First-principles data

Within DFT-PBEsol, IrNiSi$_{2}$ (space group Pmn2$_{1}$) is found to have an electronic DOS g(E$_{F}$) of 0.167 states/eV per atom. Fe$_{3}$Pd$_{5}$ (space group Pmm2) was studied in EAM (force field), where its bulk elastic modulus equals 184 GPa. Within PET-OMat-S (machine-learned potential), Pb$_{3}$SnS$_{4}$ (space group P4/mmm) (biaxial ε$_{∥}$ = +1.6%, (110) plane) is found to have a mean atomic volume of 27 Å3/atom. Within DFT-r2SCAN, Pt$_{2}$Pd$_{3}$RuSi$_{3}$ (space group Pm) is found to have a calculated band gap E$_{g}$ of 0.0 eV. Ag3Cd (space group Pnnm) (-1% biaxial strain in the (100) plane) was studied in PET-OMat-S (machine-learned potential), where its E(ε) − E(0) equals 1.156 meV per atom and its mean in-plane normal stress in the tension-positive convention equals -1.024 GPa. Au (space group Fm-3m) was studied in revPBE, where its DOS near E$_{F}$ (about ±0.2 eV) equals 0.295 states/eV per atom, its Fermi velocity averaged over the Fermi surface equals 13.21 10⁵ m/s, its G$_{VRH}$ equals 16.59 GPa, its Young's modulus (Voigt–Reuss–Hill average) equals 47.68 GPa, its elastic constant C$_{11}$ equals 139.6 GPa and its elastic constant C$_{12}$ equals 119.6 GPa. Experimentally, it has a shear modulus of 28 GPa (fcc, polycrystal), a Young's modulus of 77 GPa (298 K, commercially pure), a C11 of 186 GPa (fcc, single crystal, 298 K) and a C12 of 157 GPa (single crystal, 298 K, adiabatic). TiMoN2 (space group P4/mmm) was studied in DFT-PBE, where its calculated band gap E$_{g}$ equals 0.0 eV. Within revPBE, Ni2AgSn (space group Fm-3m) (+1.6% biaxial strain in the (111) plane) (remark: doubtful: it includes the strain energy of another functional's geometry) is found to have an E(ε) − E(0) of 0.395 meV per atom. WRe$_{3}$O$_{12}$ (space group Pmm2) was studied in rVV10, where its mean atomic volume equals 13 Å3/atom. HfGeSi$_{2}$O$_{8}$ (space group P3m1) (under 1.5 GPa pressure) was studied in DFT-r2SCAN, where its harmonic mean of the directional hole effective masses equals 1.741 m_e. Within LAK, dimanganese antimonide (space group P4/nmm) (ferromagnetic order) is found to have a DOS near E$_{F}$ (about ±0.2 eV) of 0.505 states/eV per atom, a near-E$_{F}$ spin polarization of -3.70 % and a max. atomic spin moment m$_{s}$ of 3.708 μ_B. In experiments on Mn2Sb (Cu2Sb type, P4/nmm), the ordered moment is 2.13 μB (for Mn, Mn I site). Within DFT-PBE, CsLiClI (space group R3m) is found to have an electron effective mass of 0.40 m_e.